Simulation summary

Formula & System & Method & Remark & Activation barrier for the back reaction starting from separately adsorbed products [eV] & TS energy vs. gas-phase reactant [eV] \\
\hline
H2* → 2 H* on Cp-precovered Mo(110) (2.3 Cp/nm²) & 1.75 nm² cell & r2SCAN+rVV10//rev-vdW-DF2 & the same calculation in rev-vdW-DF2 missed its lab check on clean surfaces' barriers & 1.16 & -0.52 \\